Simulation summary

clean monoclinic HfO<sub>2</sub>(-111) surface, recoil ejection of Hf from the surface, Hf atom 0.91 Å below the topmost atom, with 6 Hf-O bonds to the surface, recoil along the outward surface normal, 1.31 nm² cell, 0 K by r2SCAN meta-GGA => mean length of its Hf-O bonds to the surface (before the kick) 2.13 Å, pre-recoil Bader charge Q<sub>B</sub> of the Hf that receives the kick 2.60 e, average Bader charge on the bonded O neighbours prior to recoil -1.30 e